First-principles data

According to HSE06, vanadium at the In position (4-fold site) in Pt3In7 (space group Im-3m, cubic) (1 in every 28 substituted) (remark: doubtful) has a total magnetic moment per cell of 3.128 Bohr magnetons. According to r2SCAN+SOC, a (110)-oriented surface of WPd5Cu4 (space group P4/mmm, tetragonal) (film thickness 3.9 Å) has a WF of 4.87 eV. At the PBEsol level, Sr at the Y position in CsCl-type YAl (1 in every 16 substituted) (remark: doubtful) shows a N(E) within ~0.4 eV of EF of 0.424 states/eV per atom. According to PBEsol+DMFT, Ni2GeO4 (space group I41/amd, tetragonal) has a maximum dynamically screened moment of a d shell in the paramagnetic state of 1.871 Bohr magnetons and a max. d-shell μ_inst of 1.905 Bohr magnetons. At the PBEsol level, Mn4NiPd19Ga4 (space group I4/mmm, tetragonal) shows a N(E) within ~0.4 eV of EF of 0.840 states/eV per atom, a spin polarization around the Fermi energy of 2.50 % and a maximum local spin moment of 3.796 Bohr magnetons. At the PBEsol level, filled skutterudite YRu4P12 shows a ΔHf of -0.73 eV/atom. At the r2SCAN level, a neutral Cu vacancy in Au2Cu2Sn (space group P4/mbm) (30-atom cell) shows a N(E) within ~0.4 eV of EF of 0.271 states/eV per atom. According to r2SCAN+rVV10, Ru at the Mn position in Rb2NaMnO4 (space group P21/m, monoclinic) (1 in every 4 substituted) has a total magnetic moment per cell of 7 Bohr magnetons and a maximum local spin moment of 1.548 Bohr magnetons. According to HSE06+D3, a 2D sheet of In4Se3S (space group Pm, monoclinic) (2 layers thick) has a calculated direct band gap of 1.957 eV. At the r2SCAN+SOC level, a thin (001)-oriented layer of WCr2 (~13 Å thick, outermost Cr replaced by V) (remark: doubtful) shows a N(E) within ~0.2 eV of EF of 0.562 states/eV per atom, a maximum local spin moment of 1.734 Bohr magnetons and a maximum absolute site-resolved orbital moment m_orb of 0.065 Bohr magnetons. At the r2SCAN level, Fe substituting for Cu (site 1 of 3) in Ag5Cu3 (space group P4mm) (1 in 12) shows a ΔE_sub of 0.80 eV. According to HSE06, a neutral vacant Sn site (next to 4 Se and 2 Te) in PbSnSeTe (space group Pmm2, orthorhombic) (calculated in a cell of 32 atoms) has a calculated electronic gap between occupied and empty levels of 0.000 eV.